HSE06 gives KNaNb$_{2}$O$_{6}$ (P4/mmm) (1 + 1 superlattice) an E$_{f}$ of -2.6 eV/atom. PBEsol predicts that WPtAl (P4/nmm) has an E$_{f}$ of -0.3 eV/atom. revTPSS gives SrPt$_{3}$B (P4mm) (remark: doubtful: it includes the strain energy of another functional's geometry) an E$_{f}$ of -0.5 eV/atom. SCAN gives RuWO$_{4}$ (Cmmm) (1 + 1 superlattice) an E$_{f}$ of -1.7 eV/atom. SOGGA gives TiMgGa (P6$_{3}$/mmc) an E$_{f}$ of -0.2 eV/atom. PET-OMat-S (machine-learned potential) predicts that D0a TaNi$_{3}$ has an E$_{f}$ of -0.4 eV/atom. PET-MAD-S 1.6 (machine-learned potential) predicts that NaPoSeS (P2/c) (2 + 2 superlattice) has an E$_{f}$ of -0.6 eV/atom. PET-OMat-S (machine-learned potential) predicts that Au6CuPdIn2 (P3m1) (1 + 1 superlattice) has an E$_{f}$ of -0.1 eV/atom. As measured, FeSi2 (P4/mmm) has a formation enthalpy of -77.8 kJ/mol (tetragonal). rMS-RPBEl predicts that linzhiite (FeSi$_{2}$) has an E$_{f}$ of -0.4 eV/atom. HSE06 predicts that Cd$_{2}$HfAlPd$_{4}$ (P4/nmm) (2 + 2 superlattice) has an E$_{f}$ of -0.7 eV/atom. HSE06 predicts that Ta3W3Au2 (R-3) (2 + 2 superlattice) has an E$_{f}$ of 0.2 eV/atom. SevenNet-0 (machine-learned potential) gives BaSbO$_{3}$ (C2/m) an E$_{f}$ of -2.1 eV/atom. TM predicts that Ca$_{2}$Pt$_{2}$Zn (Immm) (remark: doubtful: it includes the strain energy of another functional's geometry) has an E$_{f}$ of -0.7 eV/atom. r2SCAN-L predicts that PuGaSn (P6/mmm) (1 + 1 superlattice) (remark: doubtful: it includes the strain energy of another functional's geometry) has an E$_{f}$ of -0.4 eV/atom. PET-OMAD-S (machine-learned potential) predicts that MgAl$_{2}$Se$_{4}$ (P$\bar{4}$2m) has an E$_{f}$ of -0.9 eV/atom. PET-OMAD-S (machine-learned potential) gives Zr2Ir4SnSi (Amm2) (1 + 1 superlattice) an E$_{f}$ of -0.7 eV/atom. rev-vdW-DF2 predicts that Zr2Sn2S4Se3Te (P3m1) (2 + 2 superlattice) has an E$_{f}$ of -0.9 eV/atom. PBEsol predicts that Hf$_{2}$B (R$\bar{3}$m) has an E$_{f}$ of -0.5 eV/atom. PET-OMAD-S (machine-learned potential) predicts that Hf$_{2}$CuPd (P4mm) (1 + 1 superlattice) has an E$_{f}$ of -0.4 eV/atom. In experiments on ScN (Fm-3m), the formation enthalpy is -75 kcal/mol (298 K). vdW-DF-cx gives B1 ScN an E$_{f}$ of -2.4 eV/atom. HSE06+D3(BJ) gives TaNbPt$_{2}$Se$_{6}$Te$_{2}$ (P3m1) (2 + 2 superlattice) (remark: doubtful: it includes the strain energy of another functional's geometry) an E$_{f}$ of -0.5 eV/atom. PET-MAD-S 1.6 (machine-learned potential) gives In4TeS (C2/m) (2 + 2 superlattice) an E$_{f}$ of -0.3 eV/atom. SG4 gives Ba$_{4}$PbP (P4/mmm) (remark: doubtful: it includes the strain energy of another functional's geometry) an E$_{f}$ of -0.6 eV/atom. vdW-DF-cx gives LaYRh$_{2}$In$_{4}$ (Amm2) (1 + 1 superlattice) (remark: doubtful: it includes the strain energy of another functional's geometry) an E$_{f}$ of -0.6 eV/atom.